A Ga atom (bonded to 5 O; 1.85 Å from the defect) at an O vacancy (charge 0; the missing O was bonded to 2 In and 2 Ga; nearest metals In at 1.8 Å, Ga at 1.8 Å, In at 2.1 Å, Ga at 2.3 Å and Ga at 3.7 Å) in a-InGaO (In:Ga = 2:1) was studied in LAK on r²SCAN geometries (remark: such values missed their lab check; a learned potential made the glass), where its quadrupole coupling C_Q of ⁷¹Ga equals 13.8 MHz.

Within r²SCAN, a Zn atom (with a share of the trapped electrons; neighbours O at 1.99, 2.03 and 2.13 Å; nearest metal Zn at 2.67 Å; 1.44 Å from the defect) at an O vacancy (charge 0; the missing O was bonded to 4 Zn; nearest metals Zn at 1.4 Å, Zn at 1.6 Å, Zn at 1.7 Å, Zn at 2.3 Å and Zn at 3.1 Å) in a-InZnO (In:Zn = 1:2) (remark: a learned potential made the glass) is found to have a gain of s electrons in the atom's sphere (relative to the same atom without the defect) of 0.05.

The band of the in-plane vibration of H bonded to three Rh (the higher in wavenumber of 2 such; 2 modes per cell) at the reacting site after the step H2 → H* + H* (H2 dissociates at a bond to H) on clean Rh(111) surface (1.0 nm² surface cell) was studied in rev-vdW-DF2 (remark: not checked against measurements; the product may have lower forms), where its infrared intensity (per cell, field normal to the surface) equals 0.1 km/mol.

Within HSE06, Mg on Si's site next to P on Si's site in beta-Si3N4 (P63/m) (charge +1, spin 1, about C1 symmetry, nucleus: Mg with 4 N at 1.91 to 1.98 Å, part of the defect, 1.98 Å from the atom with the most spin) (remark: the isotropic part lacks core polarization) is found to have a principal ²⁵Mg hyperfine value (smallest in size) of 3.09 MHz, a principal ²⁵Mg hyperfine value (middle in size) of 3.20 MHz and a principal ²⁵Mg hyperfine value (largest in size) of 3.48 MHz.

a single adatom of H on a one-layer-thick MoSe₂ sheet was studied in PBEsol (remark: not checked against measurements), where its adsorption energy from the free atom (negative if bound) equals -1.119 eV.

The gallium–vacancy complex (GaAl–VN) in wurtzite aluminum nitride (P6₃mc) (charge +2, spin 1/2, about Cs symmetry, nucleus: Al with 4 N at 1.87 to 1.91 Å, 3.02 Å from the atom with the most spin, mean of 2 alike) was studied in PBEsol on HSE06 geometries (remark: the sign means little, as η is near 1), where its quadrupole coupling eQVzz/h of ²⁷Al equals 2.58 MHz.

The calcium–gallium complex (Ca_Ga–Gaᵢ) in wurtzite gallium(III) nitride (charge state 0) was studied in r²SCAN (remark: such values missed their lab check), where its initial-state N 1s binding-energy shift from the perfect crystal (one atom 0.2 Å from the defect's centre) equals 0.14 eV, its initial-state N 1s binding-energy shift from the perfect crystal (one atom 3.0 Å from the defect's centre) equals -0.46 eV, its initial-state N 1s binding-energy shift from the perfect crystal (one atom 3.1 Å from the defect's centre) equals 0.68 eV, its initial-state N 1s binding-energy shift from the perfect crystal (one atom 3.2 Å from the defect's centre) equals -0.21 eV, its initial-state N 1s binding-energy shift from the perfect crystal (one atom 3.5 Å from the defect's centre, the lower in value of 2 sorts there) equals -1.02 eV and its initial-state N 1s binding-energy shift from the perfect crystal (one atom 3.5 Å from the defect's centre, the higher in value of 2 sorts there) equals -0.92 eV.

A Zn atom (bonded to 4 O; 3.61 Å from the defect) at an O vacancy with one H 3.5 Å away (charge -1; as H on metal; the missing O was bonded to 1 In and 3 Zn; the metals nearest to the vacant site are In at 1.6 Å, In at 1.8 Å, Zn at 2.0 Å, Zn at 3.6 Å and In at 3.9 Å) in a-InGaZnO₄ obtained at a quenching rate of 270 K ps⁻¹ was studied in HSE06 on r²SCAN geometries (remark: such values missed their lab check; a learned potential made the glass; metals trap two of the electrons, and in HSE06 such forms are almost never as stable as charge +1; includes a lasting rearrangement of the glass), where its quadrupole coupling C_Q of ⁶⁷Zn equals 42.5 MHz.

Within r²SCAN+rVV10, the band of the O-H stretch of OH bonded to Hf and two Zr (one mode per cell) at the reacting site after the step O-H* + O-HfCl3* → (O)2HfCl2* + HCl (earlier: HfCl4 binds at O-H and loses Cl as HCl) on hydroxylated monoclinic ZrO2(-111), with 4.5 bridging OH per nm² (1.3 nm² cell) (remark: such values missed their lab check in r2SCAN+rVV10; the product may have lower forms) is found to have a harmonic wavenumber of 3724 cm-1, an anharmonic wavenumber (Morse estimate) of 3537 cm-1 and a harmonic wavenumber with D in place of H of 2709 cm-1.

Within HSE06-D3(BJ) on r²SCAN+rVV10 geometries, a parallel bilayer of CdI2-type ZnBr2 on SnSe2 in AbC CaB stacking (site order bottom to top, uppercase = anion, coherently strained layers) (remark: not checked against measurements) is found to have an electrostatic potential step (vacuum above minus below) of 40.1 mV.

an α-In₂Se₃-type monolayer of AlInTe₃ (Te-Al-Te-In-Te from the bottom) (polar form = fourfold metal below, uniform switching path, fixed lattice constants) was studied in PBEsol (remark: not checked against measurements; the gap closes away from the polar form, so it's sensitive to the k-mesh), where its switching barrier (from the polar form) equals 35.66 meV per 5-atom cell and its switching barrier (back from the reversed form) equals 108.40 meV per 5-atom cell.

Within r²SCAN, NbAl3 (I4/mmm) (D022 structure, under a constant hydrostatic pressure of 4 GPa, in tension along [001], other stresses relaxed, stress and strain counted from the hydrostatic state) is found to have a volume change (at 1% tensile strain) of 0.7 %, a volume change (at 2.5% tensile strain) of 1.8 %, a volume change (at 5% tensile strain) of 3.7 %, a volume change (at 7.5% tensile strain) of 5.7 %, a volume change (at 10% tensile strain) of 7.8 % and a volume change (at 12.5% tensile strain) of 9.9 %.

A C atom (in C2H5Al; bonded to 2 H and Al) of the adsorbed product of the step O-AlMe2* + O → O-AlMe(CH2)* + OH (earlier: AlMe3 monomer binds at O-H and loses Me as CH4) on hydroxyl-covered (0001) face of alpha-Al₂O₃ bearing 15.3 bridged OH groups per square nanometre (adsorbed at a surface density of 0.73 × 10¹⁴ per cm²) was studied in HSE06 ΔSCF on r²SCAN+rVV10 geometries (remark: its lab check passed, but had no case like this; the product may have lower forms; less sure, as electrons probably drifted into a level that the hole pulls down; about the mean of a spin-split line), where its core-level C 1s binding energy (from the vacuum level of the adsorbate-free surface, calibrated to one measured line) equals 288.19 eV.

Within optB88-vdW//rev-vdW-DF2, the reaction Cu(acac)2* + H* → Cu(acac)* + Hacac* on Al/Cu-terminated θ-CuAl2(101) (Hacac: acetylacetone (enol), acac: acetylacetonate) (remark: the same calculation in rev-vdW-DF2 missed its lab check; the path may rise further; the barrier may be far too high, as the path may not begin at the reactant's lowest pose; only an estimate, as no saddle converged) is found to have an activation barrier from the separately adsorbed reactants of 1.44 eV.

A Si dangling bond (backed by two Si and one Ge, a model of the Pb1 centre) near the interface of SiO₂ on Si₀.₇₅Ge₀.₂₅(001) coherently strained to Si (1.0 Å into the Si0.75Ge0.25 from interface 1, total charge 0, reaction: Si-H + HCl → Si-Cl + H2) was studied in r²SCAN+rVV10 + transition-state theory with a kT/h prefactor (remark: one path at one site in one model; not checked against measurements), where its log10 of the zero-point-corrected forward rate per second (at 125 °C) equals -0.7, its log10 of the zero-point-corrected forward rate per second (at 400 °C) equals 5.1, its log10 of the zero-point-corrected reverse rate per second (at 125 °C) equals 1.6 and its log10 of the zero-point-corrected reverse rate per second (at 400 °C) equals 6.5.

The reaction Sn(NH2)* + 3 F* → Sn vacancy + SnF3(NH2)(g) at a top Sn atom (originally bonded to 6 F) on (001) facet of SnF₄ (1.65 nm² supercell) was studied in RPBE//r²SCAN+rVV10 (remark: not checked against measurements), where its desorption energy of the etch product equals 1.63 eV.